Calculated properties

| Compound | System | Method | Remark | Result |
|---|---|---|---|---|
| gaseous Si(O)HMe | name: hydrido(methyl)oxosilicon | binary-encounter-Bethe (BEB) theory on Hartree-Fock orbitals with an ωB97M-V threshold | this method missed its lab check | maximum total electron-impact ionization cross section 7.56 Å² |
| gaseous Al(SiH3) | name: (silyl)aluminium | binary-encounter-Bethe (BEB) theory on G0W0 levels//ωB97X-D3(BJ) | this method missed its lab check | maximum total electron-impact ionization cross section 9.64 Å² |
| gaseous Fe(C4H6)(CO) | name: (butadiene)(carbonyl)iron | binary-encounter-Bethe (BEB) theory on G0W0 levels//ωB97X-D3(BJ) | not checked against measurements; spin-contaminated | maximum total electron-impact ionization cross section 18.1 Å²; electron energy at the ionization cross section maximum 82 eV |
| gaseous Rh(allyl)(CO)2 | name: (allyl)dicarbonylrhodium | binary-encounter-Bethe (BEB) theory on G0W0 levels//ωB97X-D3(BJ) | not checked against measurements | maximum total electron-impact ionization cross section 20.9 Å²; electron energy at the ionization cross section maximum 79 eV |
| gaseous SeHEt | name: ethylhydridoselenium | binary-encounter-Bethe (BEB) theory on G0W0 levels//ωB97X-D3(BJ) | this method missed its lab check | maximum total electron-impact ionization cross section 11.0 Å² |
| gaseous 1,3-C4H6 | name: 1,3-butadiene | binary-encounter-Bethe (BEB) theory on G0W0 levels//ωB97X-D3(BJ) | this method missed its lab check | maximum total electron-impact ionization cross section 10.3 Å² |
| gaseous SiH3Br | name: bromosilane | binary-encounter-Bethe (BEB) theory on Hartree-Fock orbitals with an ωB97M-V threshold | this method missed its lab check | maximum total electron-impact ionization cross section 8.43 Å² |
| gaseous ReO2F | name: fluorodioxorhenium | binary-encounter-Bethe (BEB) theory on G0W0 levels//ωB97X-D3(BJ) | not checked against measurements | maximum total electron-impact ionization cross section 8.64 Å²; electron energy at the ionization cross section maximum 96 eV |
| gaseous MoOCl(OH) | name: chloro(hydroxo)oxomolybdenum | binary-encounter-Bethe (BEB) theory on G0W0 levels//ωB97X-D3(BJ) | not checked against measurements | maximum total electron-impact ionization cross section 11.8 Å²; electron energy at the ionization cross section maximum 80 eV |
| gaseous Si(OMe)(OEt) | name: ethoxo(methoxo)silicon | binary-encounter-Bethe (BEB) theory on Hartree-Fock orbitals with an ωB97M-V threshold | this method missed its lab check | maximum total electron-impact ionization cross section 13.8 Å² |
| gaseous Y(NMe2)3 | name: tris(dimethylamido)yttrium | binary-encounter-Bethe (BEB) theory on Hartree-Fock orbitals with an ωB97M-V threshold | not checked against measurements | maximum total electron-impact ionization cross section 28.2 Å²; electron energy at the ionization cross section maximum 75 eV |
| gaseous Si(SiCl3) | name: (trichlorosilyl)silicon | binary-encounter-Bethe (BEB) theory on G0W0 levels//ωB97X-D3(BJ) | this method missed its lab check | maximum total electron-impact ionization cross section 17.2 Å² |
| gaseous Sc(NH2) | name: amidoscandium | binary-encounter-Bethe (BEB) theory on G0W0 levels//ωB97X-D3(BJ) | not checked against measurements | maximum total electron-impact ionization cross section 8.51 Å²; electron energy at the ionization cross section maximum 57 eV |
| gaseous TeF6 | name: tellurium hexafluoride | binary-encounter-Bethe (BEB) theory on G0W0 levels//ωB97X-D3(BJ) | this method missed its lab check | maximum total electron-impact ionization cross section 9.84 Å² |
| gaseous Cu(CO)2 | name: dicarbonylcopper | binary-encounter-Bethe (BEB) theory on G0W0 levels//ωB97X-D3(BJ) | not checked against measurements | maximum total electron-impact ionization cross section 10.1 Å²; electron energy at the ionization cross section maximum 96 eV |
| gaseous CrCl2 | name: chromium dichloride | binary-encounter-Bethe (BEB) theory on G0W0 levels//ωB97X-D3(BJ) | not checked against measurements | maximum total electron-impact ionization cross section 10.4 Å²; electron energy at the ionization cross section maximum 76 eV |
| gaseous Fe(OAc)3 | name: tris(acetato)iron | binary-encounter-Bethe (BEB) theory on Hartree-Fock orbitals with an ωB97M-V threshold | not checked against measurements | maximum total electron-impact ionization cross section 22.3 Å²; electron energy at the ionization cross section maximum 94 eV |
| gaseous SeF2 | name: selenium difluoride | binary-encounter-Bethe (BEB) theory on Hartree-Fock orbitals with an ωB97M-V threshold | this method missed its lab check | maximum total electron-impact ionization cross section 5.26 Å² |
| gaseous Pt(OH)(hfac) | name: (hexafluoroacetylacetonato)(hydroxo)platinum | binary-encounter-Bethe (BEB) theory on Hartree-Fock orbitals with an ωB97M-V threshold | not checked against measurements | maximum total electron-impact ionization cross section 21.7 Å²; electron energy at the ionization cross section maximum 106 eV |
| gaseous Mo(C4H6)(CO)3 | name: (butadiene)tricarbonylmolybdenum | binary-encounter-Bethe (BEB) theory on G0W0 levels//ωB97X-D3(BJ) | not checked against measurements | maximum total electron-impact ionization cross section 26.0 Å²; electron energy at the ionization cross section maximum 78 eV |
| gaseous AsMe2(NCO) | name: (isocyanato)dimethylarsine | binary-encounter-Bethe (BEB) theory on G0W0 levels//ωB97X-D3(BJ) | this method missed its lab check | maximum total electron-impact ionization cross section 14.8 Å² |
| gaseous Ni(NH3) | name: amminenickel | binary-encounter-Bethe (BEB) theory on G0W0 levels//ωB97X-D3(BJ) | not checked against measurements; a ground state's spin is unsure; spin-contaminated | maximum total electron-impact ionization cross section 9.76 Å²; electron energy at the ionization cross section maximum 78 eV |
| gaseous InMe(OEt) | name: ethoxo(methyl)indium | binary-encounter-Bethe (BEB) theory on Hartree-Fock orbitals with an ωB97M-V threshold | this method missed its lab check | maximum total electron-impact ionization cross section 14.1 Å² |
| gaseous YI | name: yttrium monoiodide | binary-encounter-Bethe (BEB) theory on G0W0 levels//ωB97X-D3(BJ) | not checked against measurements | maximum total electron-impact ionization cross section 12.6 Å²; electron energy at the ionization cross section maximum 46 eV |